Calculated properties

Calculations on Pd6Au2Zn (C2/m) with r²SCAN yield an absorption of a small sphere in water (400 to 700 nm) of 18 μm²/μm³ and an absorption of a small sphere in water (700 to 1350 nm) of 3.8 μm²/μm³. With r²SCAN, we obtain for TiWIr6 (P-6m2) an absorption of a small sphere in water (400 to 700 nm) of 5.5 μm²/μm³ and an absorption of a small sphere in water (700 to 1350 nm) of 3.1 μm²/μm³. With r²SCAN, we obtain for Pd5AuP2 (Immm) an absorption of a small sphere in water (400 to 700 nm) of 22 μm²/μm³ and an absorption of a small sphere in water (700 to 1350 nm) of 4.8 μm²/μm³. Calculations on LiAg2Al (Fm-3m) with r²SCAN yield an absorption of a small sphere in water (400 to 700 nm) of 32 μm²/μm³ and an absorption of a small sphere in water (700 to 1350 nm) of 0.71 μm²/μm³.